Calculated properties

compound  system  functional  remark  result
rhombohedral LiPb(11-20) on cubic In2O3(110)  -  r2SCAN+rVV10  -  shortest interfacial contact distance 1.81 Å; interface dipole Δ -0.51 eV
β-W(110) on monoclinic As2Se3(010)  -  r2SCAN+rVV10  -  shortest interfacial contact distance 2.47 Å; interface dipole Δ 0.21 eV
tetragonal TaP(101) on cubic Y3Al5O12(110)  -  r2SCAN+rVV10  -  shortest interfacial contact distance 1.68 Å; interface dipole Δ 1.36 eV
cubic Ir(111) on cubic ZrRh3(111)  -  r2SCAN+rVV10  -  work of separation (WoS) 5.65 J/m2; shortest interfacial contact distance 2.71 Å; contact potential difference Φ(Ir) − Φ(ZrRh3) 1.06 eV
interface between CoSi and GaN(0001)  -  r²SCAN  -  areal energy density of the interface 1.91 J/m2
interface between ErSb and 3C-SiC(001)  -  r2SCAN with HSE06 band edges  this method failed its lab check; 4f levels left out  Φ_Bn 0.63 eV; Φ_Bp 1.59 eV
Cu(001) on LaScO3(100) (orthorhombic perovskite structure)  -  r2SCAN+rVV10  this method failed a lab check: a work of adhesion's change between two substrates  interfacial cleavage energy 1.27 J/m2; adhesion energy W_ad (capped at twice the metal's surface energy) 1.27 J/m2; contact angle θ 112 °
bilayer AgCSO3F3  -  r2SCAN+rVV10  this method failed a lab check: normal stiffness  normal interface stiffness (K_nn) 39.9 GPa/nm
Ba0.5Sr0.5ZrO3/Sr0.5Pb0.5ZrO3 on PbHfO3(001)  -  a dielectric-dependent hybrid + SOC  -  valence-band offset (Ba0.5Sr0.5ZrO3 minus Sr0.5Pb0.5ZrO3) -1.236 eV; calculated band gap E_g of Ba0.5Sr0.5ZrO3 5.488 eV; calculated band gap E_g of Sr0.5Pb0.5ZrO3 4.290 eV
Re(0001)–ML SnS interface  -  r2SCAN+rVV10  the sheet didn't stay whole  energy per unit area to separate the interface into unrelaxed slabs 3.346 J/m2; interface distance d 2.569 Å; contact work function 5.114 eV; vacuum level with the sheet relative to that without it -0.384 eV
(010)-oriented NiGe contact on (001)-oriented germanium, with carbon substituted for germanium at the interface  1.55·10¹⁴ at./cm²  r²SCAN  an idealized interface; this method failed its lab check  energy of segregation from the germanium interior to the interface -0.82 eV; impurity segregation energy (interface minus bulk NiGe) -0.99 eV; transfer energy from bulk Ge to bulk NiGe 0.17 eV
tetragonal CdGeAs2(110)/tetragonal K2PtCl4(001) interface  -  r2SCAN+rVV10 with HSE06 band edges  -  valence-band offset (CdGeAs2 minus K2PtCl4) -0.10 eV; conduction-band offset (CdGeAs2 minus K2PtCl4) -2.71 eV